Calculated properties

BeCu₂BrCl₃ (Cm), -2.4% equibiaxial strain in (010) / HSE06 / longest distance from Be to its first shell of neighbours 2.194 Å / strain normal to the (010) plane 2.302 %